* Fe5Al2 in R-3m, no. 166: DFT-PBEsol heat of formation -0.21 eV/atom